DFT results

optB88-vdW run on orthorhombic Ag2 Ba1 Ge2 [Fmmm, No. 69] finished: calculated band gap = 0.00 eV
PBEsol+D3(BJ) run on trigonal Hg3 S2 Se4 Zn3 [P3m1, No. 156], Sb substitutional on Zn (Sb_Zn) (site 2 of 3), 1 in 12 finished: calculated energy separation between the highest filled and lowest empty states = 0.000 eV
r2SCAN run on PtTe2 [P-3m1], Zn substituting for Pt, 1 in 9 finished: substitutional energy = 0.98 eV
PBEsol run on orthorhombic Ge4 Si1 Sn3 [Amm2, No. 38], neutral Ge on the Si site (Ge_Si), 32-atom cell, from the pure elements finished: defect formation enthalpy ΔH_f = -0.21 eV
HSE06 run on orthorhombic Hg3 Te4 Zn1 [Amm2, No. 38] finished: calculated largest eigenvalue gap in the neighborhood of the Fermi level = 0.414 eV, calculated energy separation between the highest filled and lowest empty states = 0.414 eV
HSE06 run on tetragonal Ba1 Ge2 Ir1 Pt1 [I-4m2, No. 119], neutral Pt on the Ir site (Pt_Ir), 25-atom cell, from the pure elements (remark: doubtful: it includes the strain energy of another functional's geometry) finished: defect formation enthalpy ΔH_f = 0.01 eV
PBEsol run on Ag1 Fe1 Zr4, film, in (110) orientation,, about 9 Å thick, with Ta for the outermost Zr finished: average distance from each atom to its closest neighbor = 2.577 Å, thickness d from the bottommost to the topmost atom = 7.671 Å, substituent–host nearest-neighbor distance in the film = 2.276 Å
HSE06 run on La3BiO [R-3m], B substituting for O, 1 in 7 finished: mean density of states in a window of roughly ±0.4 eV centred on E_F = 0.792 states/eV per atom
SCAN+rVV10 run on monoclinic Ag1 Sn4 [C2/m, No. 12] finished: mean density of states in a window of roughly ±0.4 eV centred on E_F = 0.418 states/eV per atom
LDA run on PtCu3 [Pm-3m], (111) surface, 4.2 Å film (remark: doubtful: it includes the strain energy of another functional's geometry) finished: surface energy per unit area = 1.93 J/m^2
HSE12 run on trigonal Al1 B2 La3 Pt9 [P-3m1, No. 164], Sr substitutional on La (Sr_La) (6-fold site), 1 in 6 finished: mean density of states in a window of roughly ±0.4 eV centred on E_F = 0.133 states/eV per atom
PBEsol run on KNOF2 [Pnma], (100) surface, 13.8 Å film finished: surface energy per unit area = 0.17 J/m^2
SevenNet-0 (machine-learned potential) run on orthorhombic N1 Se1 Ti3 [Cmcm, No. 63] finished: incompressibility = 113 GPa
r2SCAN run on monoclinic Bi1 La3 O3 [C2/m, No. 12], Y substitutional on La (Y_La) (site 1 of 3), 1 in 18 finished: unit-cell parameter a = 13.91 Å, lattice parameter b = 4.159 Å, c lattice constant = 12.38 Å, ⟨d_NN⟩ (dopant site, 4-fold coordination) = 2.300 Å, ΔV/V (per-atom volumes) = -0.739 %
CHGNet 0.3.0 (machine-learned potential) run on rhombohedral Bi1 Fe1 Mn1 O6 Sc1 [R3, No. 146] finished: highest Γ-point phonon frequency of the simulation cell = 489.7 cm⁻¹
r2SCAN+rVV10 run on Sr4PbS5 [I4/mmm], (100) surface, 6.3 Å film finished: conduction band minimum below the vacuum level = 3.54 eV
optB88-vdW run on rhombohedral Bi1 Ca2 O6 Ta1 [R-3, No. 148], neutral O self-interstitial (O_i), 30-atom cell, from the pure elements (remark: doubtful: it includes the strain energy of another functional's geometry) finished: defect formation enthalpy ΔH_f = 0.09 eV
PBEsol run on tetragonal Pt2 Sc1 Zn1 [P4/mmm, No. 123], neutral vacancy on the Sc sublattice (V_Sc), 32-atom cell, from the pure elements finished: defect formation enthalpy ΔH_f = 4.21 eV
r2SCAN+D3(BJ) run on trigonal S2 Ta1 Te2 Zr1 [P3m1, No. 156], vanadium substitutional on Ta, 1 in 4 finished: mean density of states in a window of roughly ±0.4 eV centred on E_F = 0.340 states/eV per atom, spin polarization ratio near the Fermi energy = 11.52 %, net magnetic moment of the simulation cell (spin only) = 3.053 μB, largest single-site spin moment (m_max) = 2.205 μB
r2SCAN run on Mn1 Ta1 Te2, 2D sheet (remark: doubtful) finished: workfunction = 4.48 eV
PBEsol run on monoclinic Pb6 S5 Te1 [P2/m, No. 10], Se substitutional on Te (Se_Te), 1 in 4 finished: substitutional energy = -0.53 eV
HSE06 run on orthorhombic In1 Mo1 O4 [Cmmm, No. 65] finished: orientationally averaged effective hole mass (harmonic average) = 1.402 mₑ, largest single-site spin moment (m_max) = 0.632 μB
HISS run on Ba2SeH2 [P-3m1], (10-11) surface, 6.9 Å film finished: conduction band minimum below the vacuum level = 1.21 eV
r2SCAN run on cubic F6 Fr3 Ir1 [Fm-3m, No. 225], neutral vacancy on the Ir sublattice (V_Ir), 40-atom cell, from the pure elements (remark: doubtful) finished: defect formation enthalpy ΔH_f = 3.93 eV